First-principles data

formula, symmetry, case, functional, scalar surface stress ½ Tr f (positive if tensile) [N/m]
samarium copper phosphide (SmCuP₂), I4/mmm, "(001) surface, top layer a half-occupied layer of P, then Sm", DFT-r2SCAN, -0.1
Ba2LuIrO6, Fm-3m, "(111) surface, ending in half a plane of Lu over BaO3", DFT-r2SCAN, 0.2
Sc₃MgRh₂ intermetallic, P4/mmm, "(101) surface, top layer Rh, then Sc", DFT-r2SCAN, 0.9
Ba2TiIrO6, Fm-3m, "(110) surface, ending in half a plane of O over Ba2TiIrO2", DFT-r2SCAN, 0.3